First-principles data

Task: estimate the DFT (r2SCAN) result for P replacing Al at the Σ3 (112) symmetric tilt boundary about [1-10] in Cu3Au-type Al3Sc (substituting on the most compressed Al site, one solute atom per 1.64 nm²) (remark: not checked against measurements).
Answer: solute segregation energy, referenced to a substitutional site in bulk Al3Sc (negative values favour segregation) -0.47 eV